First-principles data

zirconium(III) nitride (ZrN) (space group Fm-3m), in shear on (111) along [-1-12], other stresses relaxed by r2SCAN meta-GGA → frequency of the softest non-translational phonon mode in a small supercell under 14% shear strain (negative values denote imaginary modes) 2.32 THz, frequency of the softest non-translational phonon mode in a small supercell under 17.5% shear strain (negative values denote imaginary modes) 1.53 THz
gas-phase dissociative electron attachment e⁻ + Ir(iPr-amd)(C2H4) → Ir(iPr-amd)⁻ (rearranged) + C2H4, iPr-amd: N,N'-diisopropylacetamidinato by PBE0-D3(BJ)//ωB97X-D3(BJ) (remark: not checked against measurements; includes a large, rough spin-orbit shift; a ground state's spin is unsure) → thermodynamic threshold energy at 0 K 1.97 eV
monoclinic zirconium(IV) oxide, magnesium-chlorine pair (Mg(Zr)–Cl(O)), charge -2, spin 1/2, on the O site with 3 Zr at a mean 2.09 Å, about C1 symmetry, nucleus: Zr with 6 O at 2.12 to 2.29 Å and 1 Cl at 2.48 Å, with the most spin by PBEsol on HSE06 geometries (remark: not checked against measurements) → CQ(⁹¹Zr) -14.6 MHz
sphalerite (zinc monosulfide), sulfur-site carbon (C(S)) by G0W0 from r2SCAN + r2SCAN relaxation energies (remark: the host's gap may be too narrow; not converged with the cell's size; not checked against measurements) → ε(1-/2-) − Ev 2.17 eV